DFT results

1. Al15Ti8IrO40 (space group P1), (110) surface: r2SCAN surface energy per unit area 1.32 J/m^2
2. LaRuGe(101) slab (space group Pnma): r2SCAN surface energy per unit area 0.80 J/m^2
3. Zn3BeTe4(210) slab (space group P-43m): r²SCAN+rVV10 surface energy per unit area 0.58 J/m^2
4. TaPd12 (space group Im-3), (211) surface: r2SCAN surface energy per unit area 1.73 J/m^2